Computed values

rhenium diffusing along a symmetric Σ3 (112)[1$\bar{1}$0] tilt grain boundary in BCC molybdenum was studied in RPBE (remark: the same calculation in r2SCAN missed its lab check), where its relative stability of substitutional Re (energy above the lowest-energy Re state there) equals 0.00 eV and its energy of substitutional Re paired with an Mo-site vacancy, relative to the lowest-energy Re state there equals 2.38 eV.